DFT results

| crystal | space group | functional | ΔH_f [eV/atom] |
|---|---|---|---|
| stannite Cu2GeHgS4 | - | r2SCAN | -0.38 |
| Pb3SnTe4 | Pm-3m, cubic | r2SCAN+rVV10 | -0.43 |